BaZrO3 (perovskite, 8 f.u.) with 1 La-for-Ba and 1 Na-for-Ba substitutions, most stable configuration found, fully relaxed, P-4m2 symmetry, pseudocubic a ≤ b ≤ c | PBEsol (remark: the same calculation in PBEsol on the r2SCAN+rVV10 structure missed its lab check) | ε∞ along a: 4.92 | ε∞ (E ∥ b): 4.92 | clamped-ion dielectric constant in the c direction: 4.92
(001) rs-MgO/rs-ZnO SL, 3/1 cation-plane stacking, stress-free, P4/mmm, pseudocubic a ≤ b | r2SCAN+rVV10 (remark: not checked against measurements; from finite fields, so perhaps 2-3% low) | ε∞ along a: 3.34 | ε∞ (E ∥ b): 3.34 | clamped-ion dielectric constant in the c direction: 3.29
(110)-oriented SrTiO3/SrZrO3 perovskite superlattice, 3:1 cation-layer sequence, relaxed to zero stress, P21, apc ≤ bpc | PBEsol (remark: the same calculation in PBEsol on the r2SCAN+rVV10 structure missed its lab check) | ε∞ along a: 5.66 | ε∞ (E ∥ b): 5.73 | clamped-ion dielectric constant in the c direction: 5.28
SrZrO3 (perovskite, 8 f.u.) with 1 In-for-Zr and 1 Nb-for-Zr substitutions, most stable configuration found, fully relaxed, P-1 symmetry, pseudocubic a ≤ b ≤ c | PBEsol on r2SCAN+rVV10 geometries (remark: this method missed its lab check) | ε∞ along a: 4.70 | ε∞ (E ∥ b): 4.72 | clamped-ion dielectric constant in the c direction: 4.71
(110) rs-MgO/rs-ZnO SL, 2 and 1 cation planes in turn, stress-free, space group Immm, pseudocubic axes a ≤ b | PBEsol on r2SCAN+rVV10 geometries (remark: this method missed its lab check) | ε∞ along a: 3.73 | ε∞ (E ∥ b): 3.73 | clamped-ion dielectric constant in the c direction: 3.86
perovskite LaLuO3, (110) film at +2% biaxial strain, space group Pnma, pseudocubic axes a ≤ b | PBEsol (remark: the same calculation in PBEsol on the r2SCAN+rVV10 structure missed its lab check) | ε∞ along a: 4.69 | ε∞ (E ∥ b): 4.69 | clamped-ion dielectric constant in the c direction: 4.49
layered Ruddlesden-Popper perovskite Sr4Hf3O10, (001) film coherently strained by +2% in plane, P21/c, undistorted RP cell frame with a ≤ b | PBEsol (remark: the same calculation in PBEsol on the r2SCAN+rVV10 structure missed its lab check; the Ruddlesden-Popper cell can't hold tilts that may lower it) | ε∞ along a: 4.27 | ε∞ (E ∥ b): 4.27 | clamped-ion dielectric constant in the c direction: 4.23
rocksalt CaO with 8 Ca replaced by Ba in a supercell of 16 formula units, space group P1, single quasi-random configuration, relaxed stress-free cell, referred to pseudocubic axes a ≤ b ≤ c | LDA (remark: the same calculation in PBEsol on the r2SCAN+rVV10 structure missed its lab check) | ε∞ along a: 4.28 | ε∞ (E ∥ b): 4.30 | clamped-ion dielectric constant in the c direction: 4.27